Simulation summary

We ran r2SCAN meta-GGA on the (001) surface of CuAl3PN5 (P21) and found that its surface energy is 2.12 J/m^2.
When a (10-10)-oriented Hf2TaW3 surface (P-3m1) is calculated with r2SCAN meta-GGA, the surface energy is 2.73 J/m^2.
When a (331)-oriented Nd2Mn2O7 surface (Fd-3m) is calculated with r2SCAN meta-GGA (remark: may be polar), the surface energy is 1.17 J/m^2.
When a (20-1)-oriented Tl2WO4 surface (C2/m) is calculated with r2SCAN+rVV10, the surface energy is 0.23 J/m^2.